crystal & theory & remark & result \\
\hline
gas-phase ligand-exchange reaction InCl3 + SiH3N(CH3)2 → In(N(CH3)2)Cl2 + SiH3Cl & collision-limit rate theory on r2SCAN-D4//ωB97X-D3(BJ) & not checked against measurements; no saddle was found, and the real rate may be far lower; the pair may be trapped as a complex & log10 k_∞ at 100 °C (upper limit, k_∞ in cm³ molecule⁻¹ s⁻¹) -16.1; log10 k_∞ at 200 °C (upper limit, k_∞ in cm³ molecule⁻¹ s⁻¹) -14.8; log10 k_∞ at 300 °C (upper limit, k_∞ in cm³ molecule⁻¹ s⁻¹) -14.0; log10 k_∞ at 400 °C (upper limit, k_∞ in cm³ molecule⁻¹ s⁻¹) -13.4 \\
gaseous InF(C2H5)2 & RPBE//r2SCAN+rVV10 & only r2SCAN+rVV10 has a lab check's verdict & dimerisation energy per dimer formed, with bound dimers negative -1.24 eV \\